GGA-PBE run on wurtzite SiC, Cl incorporated on the C sublattice, 1 out of 18 (remark: doubtful: it includes the strain energy of another functional's geometry) finished: substitution energy = 6.64 eV
GGA-PBEsol run on L12 FePd₃ (space group Pm3̄m), (111) surface plane, thickness t = 6.6 Å finished: density of states within about 0.2 eV of the Fermi level = 0.923 states/eV per atom, spin polarisation near the Fermi level = -45.45 %, largest spin moment on one atom = 3.241 μB
LAK run on NiRh2Te4 (space group Cm) finished: density of states within about 0.4 eV of the Fermi level = 0.529 states/eV per atom
GGA-PBEsol run on monoclinic InGa₄AlN₆ (space group Cm), neutral N self-interstitial, 36-site supercell finished: net spin moment of the cell = 1 μB, largest spin moment on one atom = 0.397 μB
SCAN run on rutile GeO2 (space group P42/mnm), (100) surface, 20.1 Å film (remark: doubtful: it includes the strain energy of another functional's geometry) finished: surface energy = 1.27 J/m²
LDA run on monoclinic ordered In₀.₅Ga₀.₅As₀.₇₅Sb₀.₂₅ (space group Pm) finished: volume = 26.1 Å³ per atom
GGA-PBE run on GaAlNAs (space group P3m1), (11-20) surface, 7.1 Å film finished: electron affinity = 4.25 eV
PET-OMat-S (machine-learned potential) run on monoclinic RuCo₅ (space group C2/m), (100) surface plane, thickness t = 18.3 Å finished: surface energy = 2.17 J/m²
vdW-DF-cx run on monoclinic ZrSnSe₄ (space group P2/m), free-standing 2D crystal, 2 layers thick finished: work function = 5.91 eV
WC run on O3-NaCoO₂, neutral Na vacancy, 28-atom cell, chemical potentials of the pure elements (remark: doubtful: it includes the strain energy of another functional's geometry) finished: formation energy = 1.57 eV
GGA-PBE run on rutile-type WO₂, (100) surface plane, thickness t = 10.0 Å finished: density of states within about 0.2 eV of the Fermi level = 0.354 states/eV per atom
GGA-PBEsol run on tetragonal Rh₂Ni₃Al₁₀ (space group P4/mmm), neutral Al vacancy (next to 6 Al and 4 Ni), 30-site supercell finished: mean outward shift of the defect site's first shell of neighbours = -0.025 Å, largest shift of a host atom = 0.280 Å